HSE06@PBE predicts that In2TaNbO8 (space group P2) (+2.4% biaxial strain in the (010) plane, other dimensions held) has a computed E_g^dir of 5.107 eV.
GGA-PBEsol predicts that orthorhombic ordered CeCuAl0.5Ga2.5 (space group Amm2) has a mass per unit volume of 7.253 g cm⁻³, a nearest-neighbor distance averaged over all atoms of 2.518 Å, a length of lattice vector a of 5.987 Å, a unit-cell parameter b of 5.993 Å, a c-axis lattice parameter of 9.992 Å and an avg. 1NN shell distance (Ce site) of 3.257 Å.
r2SCAN meta-GGA predicts that Mo2Cr2C3 (space group C2/m) (+1.5% uniaxial strain along [010]) has an electronic density of states near the Fermi level (within about 0.2 eV) of 0.677 states/eV per atom, a total energy per atom referenced to zero strain of 2.465 meV/atom and an applied uniaxial stress (σ > 0 for tension) of 4.609 GPa.
PET-OMat-S (machine-learned potential) predicts that Mn5Co6Ge (space group Immm) (-2% uniaxial strain along [001]) has a mean atomic volume of 11.5 Å³/atom.
r2SCAN+SOC gives orthorhombic Mo1 Nb1 W5 (space group Fmm2) (biaxial ε_∥ = +2.25%, (001) plane) an electronic density of states near the Fermi level (within about 0.2 eV) of 0.403 states/eV per atom.
GGA-PBEsol predicts that CoAsS (space group Pmn21) has a formation energy of -0.56 eV per atom.
PET-MAD-S 1.6+D3(BJ) (machine-learned potential) gives ZrTe5 (space group Cmcm) a formation energy of -0.59 eV per atom.
r2SCAN+rVV10 predicts that trigonal Pt1 S3 Se1 W1 (space group P3m1) has a formation energy of -0.48 eV per atom.
optB88-vdW gives AgAl2S4 (space group P-42m) (+1% biaxial strain in the (001) plane) a mean atomic volume of 22.6 Å³/atom.
r2SCAN meta-GGA predicts that monoclinic C4 Nb2 Ti3 (space group C2/m) ((010) biaxial strain, ε_∥ = -3.6%, ε_⊥ = 0) has an electronic density of states near the Fermi level (within about 0.2 eV) of 0.327 states/eV per atom, a total energy per atom referenced to zero strain of 60.51 meV/atom and an avg. in-plane stress (+ = tension) of -24.87 GPa.
GGA-PBEsol predicts that tetragonal ordered Sr0.5Ca0.5RuO3 (space group P4/mmm) has an electronic density of states near the Fermi level (within about 0.2 eV) of 0.572 states/eV per atom, a spin polarization P close to the Fermi level of 9.73 % and a largest single-site spin moment (m_max) of 1.030 Bohr magnetons.
HISS predicts that monoclinic Co3 Cu1 Ni3 (space group Cm) (using the Co3Pt3Cu cell parameters) has a computed E_gap of 0.00 eV.
GGA-PBEsol gives hexagonal Al1 Sc5 (space group P-62m) a formation energy of -0.11 eV per atom.
r2SCAN+D3(BJ) predicts that monoclinic C6HF2N3O6 (space group C2) (under 1.5 GPa) (remark: doubtful) has a hole eff. mass (directional harmonic avg.) of 3.005 m0.
BEEF-vdW predicts that Ba3ScCo2O9 (space group P-3m1) has an electronic density of states near the Fermi level (within about 0.4 eV) of 0.655 states/eV per atom, a spin polarization P close to the Fermi level of -59.54 % and a largest single-site spin moment (m_max) of 1.045 Bohr magnetons.
HSE06 hybrid DFT gives Fe2PtMnNi4 (space group P4/mmm) a magnetization M of 1.67 μB/atom.
GGA-PBEsol gives PdInSn (space group P4mm) (at 4 GPa) a mean atomic volume of 19.7 Å³/atom.
HSE06 hybrid DFT gives rhombohedral In1 Ni3 Sc4 (space group R-3m) an elastic tensor component C33 of 168.6 GPa, an elastic tensor component C44 of 43.17 GPa, a Poisson's ratio from the Hill-averaged bulk and shear moduli of 0.331, a v_L (polycrystal) of 5.200 km s⁻¹, a transverse elastic wave velocity in the polycrystal of 2.612 km s⁻¹ and a Debye temperature derived from elastic moduli of 336.7 K.
MACE-MPA-0 (machine-learned potential) predicts that hexagonal Hg3 Ni2 Y3 (space group P-62m) has a Voigt–Reuss–Hill shear modulus of 27.63 GPa, a VRH-averaged elastic modulus E of 73.01 GPa, an elastic tensor component C11 of 106.2 GPa, an elastic tensor component C12 of 54.29 GPa, an elastic tensor component C13 of 48.73 GPa and an elastic tensor component C33 of 97.07 GPa.
DFT-LDA predicts that orthorhombic Np1 Pt1 (space group Cmcm) (biaxial ε_∥ = +3%, (001) plane) has an electronic density of states near the Fermi level (within about 0.2 eV) of 4.108 states/eV per atom, an average band velocity magnitude at E_F of 0.949 10⁵ m/s, a spin polarization P close to the Fermi level of 83.75 % and a largest single-site spin moment (m_max) of 3.394 Bohr magnetons.
r2SCAN meta-GGA gives orthorhombic Ga2 Lu1 Ni1 (space group Cmcm) a mean atomic volume of 16.3 Å³/atom.
MACE-MPA-0 (machine-learned potential) gives orthorhombic Al1 B1 Ga1 P3 (space group Imm2) a Voigt–Reuss–Hill shear modulus of 42.49 GPa, a VRH-averaged elastic modulus E of 109.7 GPa, a Poisson's ratio from the Hill-averaged bulk and shear moduli of 0.291, an empirically predicted hardness H_V of 6.415 GPa, a v_L (polycrystal) of 6.741 km s⁻¹ and a transverse elastic wave velocity in the polycrystal of 3.660 km s⁻¹.
GGA-PBEsol gives NbCoNi (space group Cmcm) a min. optical phonon freq. at Γ (imag. as negative) of 121.2 cm⁻¹.
PBEsol+D3 gives monoclinic Au1 I3 (space group P21/c) (remark: doubtful: it includes the strain energy of another functional's geometry) a formation energy of -0.32 eV per atom.